Relaxed structures from a DFT study of these cases:
- rutile TiO2 with 1 In for Ti and 1 interstitial Li in 16 formula units; lowest arrangement found, stress-free
- anatase TiO2 with 1 In for Ti and 1 interstitial Li in 16 formula units; lowest arrangement found, stress-free

They can include metastable forms, forms that only their symmetry keeps from distorting, and reference structures, such as a clean host or a free molecule. Many lattices were held, and may come from another functional. Learned potentials proposed many of the starting structures, and made any amorphous part.

A crystal, started in the rutile structure (InLiTi15O32), loosely relaxed in PBEsol with the lattice free:
{"group": "Cm", "cell": {"a": 13.11, "b": 11.822, "c": 9.237, "beta": 134.44}, "sites": [["In", "2a", 0.4992, 0, 0.0036], ["Li", "2a", 0.001, 0, 0.2544], ["O", "2a", 0.1498, 0, 0.0004], ["O", "2a", 0.1504, 0.5, 0.5015], ["O", "2a", 0.1607, 0.5, 0.0058], ["O", "2a", 0.1667, 0, 0.5254], ["O", "2a", 0.335, 0, 0.9956], ["O", "2a", 0.3371, 0.5, 0.9822], ["O", "2a", 0.3428, 0.5, 0.4997], ["O", "2a", 0.3493, 0, 0.5036], ["O", "4b", 0.086, 0.1174, 0.1915], ["O", "4b", 0.0923, 0.1285, 0.699], ["O", "4b", 0.0927, 0.3743, 0.6925], ["O", "4b", 0.0984, 0.3626, 0.2086], ["O", "4b", 0.153, 0.2487, 0.5065], ["O", "4b", 0.1561, 0.2506, 0.0114], ["O", "4b", 0.3427, 0.2509, 0.4913], ["O", "4b", 0.3439, 0.2496, 0.9985], ["O", "4b", 0.4023, 0.139, 0.8004], ["O", "4b", 0.4023, 0.3726, 0.8028], ["O", "4b", 0.4026, 0.1245, 0.306], ["O", "4b", 0.4128, 0.3817, 0.3133], ["Ti", "2a", 0.4934, 0, 0.4964], ["Ti", "2a", 0.4939, 0.5, 0.9701], ["Ti", "2a", 0.4973, 0.5, 0.5291], ["Ti", "4b", 0.0088, 0.2405, 0.0197], ["Ti", "4b", 0.2353, 0.3756, 0.9752], ["Ti", "4b", 0.2378, 0.3713, 0.4937], ["Ti", "4b", 0.2523, 0.1284, 0.0044], ["Ti", "4b", 0.2633, 0.1254, 0.5281], ["Ti", "4b", 0.4861, 0.2565, 0.4833]]}

A crystal, started in the rutile structure (1 In, 1 Li, 32 O and 15 Ti atoms), relaxed in PBEsol with the lattice free:
49
Lattice="4.6173 4.6796 5.9126 4.612 4.6764 -5.906 -4.6149 4.6743 -5.9101" pbc="T T T"
O 0.841 8.545 -10.37
O -1.386 7.922 -8.877
Ti 0.011 9.321 -8.889
O 0.937 8.477 -7.425
Ti 2.323 7.053 -7.288
O 3.236 12.535 -5.998
Ti -0.072 4.74 -5.873
O 1.366 6.137 -5.911
O -1.352 7.888 -5.929
O 3.224 7.897 -5.89
Ti 0.062 9.282 -5.854
O 0.935 3.801 -4.466
O 3.726 10.279 -4.455
O -0.933 5.555 -4.429
O 3.644 5.568 -4.44
Ti 2.27 6.952 -4.38
O 0.946 8.457 -4.426
O 5.594 8.526 -4.443
O 5.962 6.154 -3.019
O 3.254 7.9 -3.012
Ti 4.622 9.485 -2.972
O -1.333 3.227 -2.866
Ti -0.074 4.563 -2.941
O 1.351 6.19 -2.926
O -1.358 7.837 -2.894
O 5.931 10.758 -2.796
Ti 2.31 2.367 -1.483
O 0.944 3.76 -1.493
O -0.975 5.476 -1.504
O 3.741 5.578 -1.474
Li -0.009 7.027 -1.539
Ti 2.551 7.005 -1.535
Ti 6.653 7.036 -1.487
O 5.497 8.45 -1.49
O 0.958 8.571 -1.48
O 3.664 10.265 -1.482
O 1.27 6.128 -0.248
O 3.292 7.975 -0.12
Ti 0.069 0.16 -0.019
O 1.383 1.501 0.003
Ti 0.016 4.694 -0.023
O 5.995 6.123 0.035
In 2.251 6.964 1.44
Ti 6.987 7.141 1.398
Ti 2.36 2.471 1.536
O 3.742 5.465 1.451
O 6.025 6.157 2.926
Ti 4.717 4.822 2.973
O 3.698 5.601 4.409

A crystal, started in the rutile structure (1 In, 1 Li, 32 O and 15 Ti atoms), relaxed in r2SCAN+rVV10 with the lattice free:
49
Lattice="4.6027 4.6676 5.9326 4.5973 4.6651 -5.9265 -4.6025 4.6652 -5.9308" pbc="T T T"
O 0.842 8.531 -10.402
O -1.381 7.904 -8.906
Ti 0.001 9.301 -8.925
O 0.935 8.463 -7.446
Ti 2.312 7.041 -7.327
O 3.235 12.51 -6.015
Ti -0.061 4.724 -5.898
O 1.357 6.128 -5.929
O -1.349 7.871 -5.949
O 3.217 7.878 -5.909
Ti 0.049 9.263 -5.882
O 0.935 3.796 -4.478
O 3.627 5.553 -4.453
O 5.581 8.512 -4.456
O 3.709 10.257 -4.467
O -0.938 5.543 -4.448
Ti 2.257 6.945 -4.402
O 0.944 8.442 -4.444
Ti -0.065 4.559 -2.955
O 5.939 6.145 -3.024
O 3.248 7.885 -3.02
Ti 4.61 9.451 -2.988
O -1.328 3.221 -2.879
O 1.338 6.179 -2.936
O -1.344 7.822 -2.906
O 5.91 10.739 -2.808
Ti 2.304 2.341 -1.489
O 0.94 3.757 -1.497
O -0.981 5.471 -1.508
O 3.723 5.565 -1.478
Li -0.007 7.009 -1.542
Ti 2.536 6.998 -1.537
Ti 6.642 7.01 -1.492
O 5.487 8.435 -1.493
O 0.959 8.55 -1.485
O 3.646 10.24 -1.488
O 1.26 6.123 -0.244
O 3.285 7.95 -0.115
Ti 0.057 0.146 -0.019
O 1.373 1.5 0.005
Ti 0.018 4.673 -0.031
O 5.972 6.114 0.032
In 2.242 6.95 1.445
Ti 6.972 7.108 1.407
Ti 2.36 2.45 1.536
O 3.724 5.452 1.46
O 6 6.144 2.936
Ti 4.686 4.799 2.977
O 3.683 5.585 4.426

A crystal, started in the rutile structure (1 In, 1 Li, 32 O and 15 Ti atoms), relaxed in LDA with the lattice free:
49
Lattice="4.5649 4.6304 5.8712 4.5574 4.6283 -5.8637 -4.565 4.6288 -5.8696" pbc="T T T"
O 0.835 8.461 -10.294
O -1.371 7.846 -8.807
Ti -0.007 9.236 -8.828
O 0.932 8.4 -7.371
Ti 2.299 6.989 -7.262
O 3.216 12.416 -5.958
O 1.345 6.078 -5.871
O -1.336 7.811 -5.894
Ti -0.052 4.685 -5.843
O 3.192 7.818 -5.838
Ti 0.044 9.193 -5.833
O 0.931 3.771 -4.43
O -0.931 5.508 -4.4
O 3.592 5.508 -4.406
Ti 2.232 6.894 -4.366
O 0.934 8.372 -4.397
O 5.533 8.446 -4.409
O 3.674 10.18 -4.419
O 5.888 6.098 -3
O 3.222 7.824 -2.995
Ti 4.569 9.364 -2.956
Ti -0.053 4.543 -2.929
O 1.318 6.128 -2.9
O -1.324 7.765 -2.871
O -1.311 3.201 -2.846
O 5.858 10.653 -2.767
Ti 2.27 2.31 -1.475
O 0.929 3.729 -1.48
O -0.986 5.434 -1.491
O 3.692 5.524 -1.458
Ti 6.598 6.943 -1.475
Li -0.01 6.956 -1.502
Ti 2.502 6.955 -1.522
O 5.442 8.367 -1.475
O 0.963 8.478 -1.468
O 3.61 10.156 -1.472
O 1.246 6.073 -0.247
O 3.261 7.891 -0.113
Ti 0.044 0.131 -0.016
O 1.359 1.489 0.014
Ti 0.014 4.632 -0.027
O 5.921 6.065 0.041
O 3.688 5.408 1.445
In 2.223 6.895 1.432
Ti 6.914 7.048 1.404
Ti 2.347 2.425 1.51
Ti 4.636 4.74 2.943
O 5.95 6.093 2.897
O 3.653 5.539 4.377
